Computed values

- cubic boron nitride (F4̄3m), cobalt atom occupying a boron lattice site, charge 0, spin 1, about Cs symmetry, nucleus: B with 4 N at 1.51 to 1.57 Å, 2.63 Å from the atom with the most spin: DD-PBE0 on HSE06 geometries ¹¹B Fermi contact term A_iso 1.20 MHz, A_dip(¹¹B) (A∥ = A_iso + 2A_dip) 1.10 MHz, ¹¹B quadrupolar coupling constant CQ 0.24 MHz, net spin within the atom's Voronoi cell 0.008 electrons